DFT results

Within DFT (r2SCAN), a neutral N vacancy (site 5 of 6) in Cr3HfTi2N6 (space group P3m1) (48-atom cell) is found to have a mean outward shift of the defect site's first shell of neighbours of 0.075 Å and a largest shift of a host atom of 0.077 Å. Within DFT-PBEsol, a neutral Ti vacancy (site 1 of 2) in Ti6NbMoC4 (space group R3m) (24-atom cell, from the pure elements) is found to have a formation energy of 4.4 eV. A neutral W vacancy (site 2 of 2) in Ta2W2S3Se5 (space group P3m1) (48-atom cell) was studied in hybrid DFT (HSE06), where its density of states within about 0.4 eV of the Fermi level equals 0.376 states/eV per atom. Within DFT (r2SCAN), RhZnSn (110) (space group F-43m) (film thickness 6.4 Å) (remark: doubtful) is found to have a density of states within about 0.2 eV of the Fermi level of 0.692 states/eV per atom. Cu4C4N4SeS3 (space group R3m) was studied in DFT-PBEsol, where its volume equals 17 Å³/atom. Within SG4, MgLaCu2Ga2 (space group P-3m1) is found to have a density of states within about 0.2 eV of the Fermi level of 0.593 states/eV per atom. Ir_{Te} in beta-TeO3 (1 out of 8) was studied in DFT (r2SCAN), where its net spin moment of the cell equals 3.001 μB and its largest spin moment on one atom equals 1.411 μB. CaYZn4 (100) (space group Immm) (film thickness 8.8 Å) was studied in DFT (r2SCAN), where its mean distance to the nearest neighbour equals 2.678 Å, its distance between the film's outermost nuclei equals 6.639 Å and its shortest distance between two atoms equals 2.439 Å.